Within PBEsol, Au2 Ga2 In1 (P6_3/mmc, no. 194) (remark: not checked against measurements) is found to have a squared Drude plasma frequency (ħω_p)² along a of 50.4 eV² and a squared Drude plasma frequency (ħω_p)² along c of 24.3 eV².
gaseous CCl2Br (name: bromodichloromethyl radical) was studied in ωB97M-V//ωB97X-D3(BJ), where its energy change of the cation on relaxation from the neutral geometry equals -0.46 eV and its E(anion, optimized) − E(anion, neutral geometry) equals -1.15 eV.
Within DD-PBE0 on HSE06 geometries, a Pt_i center in c-silicon (charge +1, spin 1/2, about C2h symmetry, nucleus: Si with 4 Si at 2.35 to 2.37 Å, 3.75 Å from the atom with the most spin, mean of 4 alike) (remark: probably depends on the cell's size) is found to have a Voronoi spin population of the atom of 0.011 electrons.
Within DD-r²SCAN, the C_O–H_i center in alpha-quartz silicon dioxide (P3_221, no. 154) (net spin 1 μB at charge 0 and 0 μB at charge -1) (remark: such values missed their lab check) is found to have a ΔE_rel at q = 0, initial geometry q = -1 of 1.21 eV, a dimensionless Huang–Rhys coupling constant S for the defect relaxing in charge state 0 from its charge -1 geometry of 20, an accepting-mode phonon energy ħΩ for charge state 0, along the 0/-1 configuration coordinate of 51 meV, a ΔE_rel at q = -1, initial geometry q = 0 of 1.20 eV, a dimensionless Huang–Rhys coupling constant S for the defect relaxing in charge state -1 from its charge 0 geometry of 19 and an accepting-mode phonon energy ħΩ for charge state -1, along the 0/-1 configuration coordinate of 53 meV.
one Mg atom filling a monovacancy 4.5 Å beneath the Pd(111) surface was studied in RPBE on rescaled rev-vdW-DF2 geometries (remark: the same calculation in rev-vdW-DF2 missed its lab check on pure metals), where its E_f(Mg_Pd) with respect to solid Mg and Pd equals -2.15 eV.
Within r2SCAN, the Rh(111)/Si-terminated 3C-SiC(111) coincidence interface containing Ti (substituting for Rh 1.0 Å from the interface plane, one solute atom per 0.75 nm², matched at 4:3 surface cells, rotated by 30°, SiC strained by 0.7% and 0.7%) (remark: not checked against measurements; an idealized interface, with no sites tried inside the SiC) is found to have an E_seg relative to a substitutional site in bulk Rh (negative if bound) of -0.02 eV.
the aqueous conversion of [Ru(NH2OH)(H2O)5]³⁺ (octahedral, doublet, ligand bound by 1 amine N, protonated at O on N) to [Ru(NH2OH)(H2O)5]³⁺ (octahedral, doublet, ligand bound by 1 O on N, protonated at amine N) (ligand, in any protonation state: hydroxylamine) was studied in PBE0-D3(BJ)/SMD//B3LYP-D4 with no outer waters (remark: not checked against measurements), where its standard-state Gibbs free energy change (25 °C) equals 0.6 kJ mol⁻¹.
Within ωB97M(2)//PBE0-D3(BJ), the gas-phase reaction SnCl2 → SnCl + Cl (remark: spin-orbit coupling is treated only roughly) is found to have a BDE_298 of 379.2 kJ mol⁻¹.
Within TASK on r²SCAN geometries, tellurium-doped GaAs (F-43m) with a dopant concentration of 8.1×10²⁰ atoms/cm³ (3.7% of the arsenic replaced) (periodic array of neutral dopants, at the undoped r2SCAN lattice, no spin-orbit coupling) (remark: not checked against measurements; the sampled k-points may miss some valleys) is found to have an EF − EC of 0.655 eV.
O at the Σ13 (431)[-111] STGB in fcc Cu (one solute atom per 0.98 nm²) was studied in r2SCAN (remark: this method missed its lab check), where its segregation energy at the most stable site, relative to an interstitial site in bulk Cu (negative = favorable segregation) equals -1.21 eV.
the pre-reactive complex for the protonolysis reaction MoOF4 + HCOOH → MoO(HCOO)F3 + HF in the gas phase (singlet) was studied in ωB97M-V//ωB97X-D3(BJ) (remark: not checked against measurements), where its enthalpy change from the free reactants at 298 K equals -77.2 kJ mol⁻¹.
An Al atom (bonded to H and 2 C, and to O of the surface) of intact adsorbed AlHMe2 on non-crystalline Al2O3 carrying 7.2 OH per nm² of surface (coverage 0.90 per nm²) was studied in r²SCAN on r²SCAN+rVV10 geometries (remark: one small patch, and a learned potential made the glass; the surface is metastable, as it has a lower form; a bond of the surface opens), where its Bader effective charge of aluminum in the ground state equals 2.31 e, its QTAIM charge of Al in the presence of the core hole, including the hole's charge equals 2.39 e and its Bader electron gain ΔN of the adsorbate in response to core ionization (overestimates the transferred charge) equals 0.18.